At the r2SCAN + spin-orbit coupling level, negative charge carriers (e⁻) in Ba1 Bi2 O6 (space group P-31m) shows a Seebeck coefficient (1e+18 cm⁻³ doping, 900 K) of -549 uV/K, a Seebeck coefficient (1e+19 cm⁻³ doping, 900 K) of -353 uV/K and a Seebeck coefficient (1e+20 cm⁻³ doping, 900 K) of -170 uV/K.
According to r2SCAN + spin-orbit coupling, holes in MgPtF6 (space group R-3) (remark: The holes are so heavy that they may hop rather than move in bands, which the calculation assumes) has a Seebeck coefficient (1e+18 cm⁻³ doping, 900 K) of 860 uV/K, a Seebeck coefficient (1e+19 cm⁻³ doping, 900 K) of 662 uV/K, a Seebeck coefficient (1e+20 cm⁻³ doping, 900 K) of 463 uV/K and a Seebeck coefficient (1e+21 cm⁻³ doping, 900 K) of 261 uV/K.
At the HSE06 + spin-orbit coupling level, negative charge carriers (e⁻) in rock-salt potassium bromide (space group Fm-3m) shows a Seebeck coefficient (1e+18 cm⁻³ doping, 900 K) of -512 uV/K, a Seebeck coefficient (1e+19 cm⁻³ doping, 900 K) of -316 uV/K and a Seebeck coefficient (1e+20 cm⁻³ doping, 900 K) of -138 uV/K.
According to HSE06 + spin-orbit coupling, negative charge carriers (e⁻) in Mg1 S3 Zn2 (space group Imm2) has a Seebeck coefficient (1e+18 cm⁻³ doping, 900 K) of -447 uV/K, a Seebeck coefficient (1e+19 cm⁻³ doping, 900 K) of -254 uV/K and a Seebeck coefficient (1e+20 cm⁻³ doping, 900 K) of -97 uV/K.
At the r2SCAN + spin-orbit coupling level, holes in LiOH·H2O (space group C2/m) shows a Seebeck coefficient (1e+18 cm⁻³ doping, 900 K) of 883 uV/K, a Seebeck coefficient (1e+19 cm⁻³ doping, 900 K) of 685 uV/K, a Seebeck coefficient (1e+20 cm⁻³ doping, 900 K) of 486 uV/K and a Seebeck coefficient (1e+21 cm⁻³ doping, 900 K) of 288 uV/K.
At the HSE06 + spin-orbit coupling level, holes in tin monosulfide (space group P-1) shows a Seebeck coefficient (1e+18 cm⁻³ doping, 900 K) of 578 uV/K, a Seebeck coefficient (1e+19 cm⁻³ doping, 900 K) of 400 uV/K, a Seebeck coefficient (1e+20 cm⁻³ doping, 900 K) of 215 uV/K and a Seebeck coefficient (1e+21 cm⁻³ doping, 900 K) of 78 uV/K.
According to r2SCAN + spin-orbit coupling, negative charge carriers (e⁻) in Li1 Na3 O7 P2 (space group C2221) has a Seebeck coefficient (1e+18 cm⁻³ doping, 900 K) of -552 uV/K, a Seebeck coefficient (1e+19 cm⁻³ doping, 900 K) of -355 uV/K and a Seebeck coefficient (1e+20 cm⁻³ doping, 900 K) of -172 uV/K.
According to HSE06 + spin-orbit coupling, holes in Ba(BF4)2 (space group C2/m) (remark: The holes are so heavy that they may hop rather than move in bands, which the calculation assumes) has a Seebeck coefficient (1e+18 cm⁻³ doping, 900 K) of 934 uV/K, a Seebeck coefficient (1e+19 cm⁻³ doping, 900 K) of 736 uV/K, a Seebeck coefficient (1e+20 cm⁻³ doping, 900 K) of 538 uV/K and a Seebeck coefficient (1e+21 cm⁻³ doping, 900 K) of 342 uV/K.